Computed values

1. CuIrTe4 in C2/m, #12: r2SCAN+rVV10 elastic tensor component C44 26.3 GPa, elastic tensor component C55 31.7 GPa, elastic tensor component C66 31.9 GPa, elastic tensor component C15 -1.9 GPa, elastic tensor component C25 -2.7 GPa, elastic tensor component C35 -6.9 GPa
2. Cs2WI6 in Fm-3m: r2SCAN+U+rVV10 theoretical smallest direct gap 0.95 eV, theoretical SOC-corrected band gap 0.76 eV
3. Cs2NaNiF6 in C2/m, #12: r2SCAN+U shifted to the HSE06 gap RI (long-wavelength limit) 1.56, ion-clamped dielectric constant 2.43, refractive index at a wavelength of 589 nm 1.58, long-wavelength Δn 0.031, birefringence at a wavelength of 589 nm 0.034, Abbe number (ν_d) 38
4. Ca2BiO2(AsO4) in Cmc2_1, #36: DFT (r2SCAN) m_e* 0.91 m₀
5. tantalum(IV) selenide in P-1, #2: r2SCAN+rVV10 magnetization M 0.02 Bohr magnetons per atom
6. C12H12Cu2N8 in P2_1/c, #14: r2SCAN+SOC spin splitting ΔE_VB 0.00 meV, spin-splitting coefficient α_VB 0.00 eV Å, energy separation of the spin-split conduction bands 0.00 meV, k-linear conduction-band spin-splitting coefficient 0.00 eV Å
7. RbLu2CuSe3S in Cmcm, #63: DFT (r2SCAN) average Bader volume of Rb 25.2 Å^3, average Bader volume of Lu 14.7 Å^3, average Bader volume of Cu 13.8 Å^3, average Bader volume of Se 33.4 Å^3, average Bader volume of S 27.4 Å^3
8. Co5Ni3 in Cmmm: DFT (r2SCAN) imaginary part of the dielectric constant due to interband transitions at 0.5 eV 66, imaginary part of the dielectric constant due to interband transitions at 0.75 eV 46, imaginary part of the dielectric constant due to interband transitions at 1 eV 35, imaginary part of the dielectric constant due to interband transitions at 1.25 eV 28, imaginary part of the dielectric constant due to interband transitions at 1.5 eV 24, imaginary part of the dielectric constant due to interband transitions at 2 eV 20
9. FeRhAu2 in P4mm: DFT (r2SCAN) magnetization M 1.03 Bohr magnetons per atom
10. PdCu4Ag in Cmmm: DFT (r2SCAN) imaginary part of the dielectric constant due to interband transitions at 3 eV 7.9, imaginary part of the dielectric constant due to interband transitions at 5 eV 5.5
11. Gd5Ga3 in P4/ncc, #130: DFT (r2SCAN) magnetization M 0.00 Bohr magnetons per atom
12. Ca3LaAl8 in P3m1, #156: DFT (r2SCAN) plasma frequency ω_p 3.80 eV, v_F,rms 5.07 ×10⁵ m/s, product of electrical resistivity ρ and carrier mean free path λ 18.5 ×10⁻¹⁶ Ω m², lowest plasma frequency ω_p 3.80 eV, largest principal value of ω_p 3.82 eV, product of resistivity and electron mean free path along the most favourable axis 18.3 ×10⁻¹⁶ Ω m²
13. Sr3EuIrO6 in R-3c: hybrid DFT (HSE06) theoretical energy gap 1.65 eV
14. AlH2P3O10 in P2_1/c, #14: DFT (r2SCAN) m_h* (∥ b) 12 m₀, hole effective mass at 14° from the normal to the bc plane 32 m₀
15. C20H14Cl2 in P21/c: DFT (r2SCAN) r²SCAN energy gap without spin-orbit interaction 2.56 eV
16. Lu2Ni3P4 in P-4m2, #115: DFT (r2SCAN) cell volume per atom 14.5 Å^3/atom